First-principles data

compound	case	functional	remark	result
amorphous InGaZnO4 of low density (4.75 g/cm³)	O atom (bonded to 1 In, 1 Ga and 1 Zn; 3.31 Å from the defect) at an O vacancy holding one H (charge +1; as H on metal; the missing O was bonded to 2 In and 1 Ga; nearest metals Ga at 1.9 Å, In at 2.4 Å, In at 2.9 Å, Zn at 3.3 Å and Zn at 4.0 Å)	LAK on r2SCAN geometries	such values missed their lab check; a learned potential made the glass	¹⁷O NMR quadrupolar coupling parameter C_Q 5.26 MHz
a-In–Ga–Zn–O with cation ratio In:Ga:Zn = 2:1:2	O atom (bonded to 1 In, 1 Ga and 1 Zn at 1.83 to 2.13 Å), defect-free, melt-quenched sample 2	r²SCAN	such values missed their lab check; a learned potential made the glass	¹⁷O NMR quadrupolar coupling parameter C_Q 4.91 MHz; quadrupole asymmetry parameter η 0.51
a-In–Ga–Zn–O with cation ratio In:Ga:Zn = 2:1:1	O atom (bonded to 2 In and 2 Zn; 3.21 Å from the defect) at interstitial H (charge +1; as a hydroxyl; nearest metals Ga at 2.4 Å, In at 2.5 Å, Zn at 2.6 Å, In at 2.6 Å and Zn at 3.0 Å)	r²SCAN	such values missed their lab check; a learned potential made the glass	¹⁷O NMR quadrupolar coupling parameter C_Q -1.04 MHz; quadrupole asymmetry parameter η 0.87
a-In–Ga–Zn–O with cation ratio In:Ga:Zn = 1:3:6	O atom (bonded to 2 In and 2 Zn; 2.65 Å from the defect) at interstitial H (charge -1; as H on metal; nearest metals Zn at 1.6 Å, Zn at 1.6 Å, In at 2.7 Å, Zn at 3.1 Å and Zn at 3.2 Å)	LAK on r2SCAN geometries	such values missed their lab check; a learned potential made the glass; usually not the lowest form at this charge; includes a lasting rearrangement of the glass	¹⁷O NMR quadrupolar coupling parameter C_Q -2.47 MHz